{"compound": "Si on C's site near the interface of SiO2 on 4H-SiC(11-20)", "system": "2.0 Å into the 4H-SiC from interface 1, at a site bonded to 4 Si", "method": "HSE06 hybrid DFT", "remark": "one site in one model; one charge is only metastable; includes a wider rearrangement of the stack; this method missed its lab check", "transition level above valence band of 4H-SiC (0/-1) [eV]": 3.26, "transition level below conduction band of 4H-SiC (0/-1) [eV]": -0.12, "transition level above valence band of amorphous SiO2 (0/-1) [eV]": 5.66, "transition level below conduction band of amorphous SiO2 (0/-1) [eV]": 1.82, "transition level above valence band of 4H-SiC (-1/-2) [eV]": 3.45, "transition level below conduction band of 4H-SiC (-1/-2) [eV]": -0.32}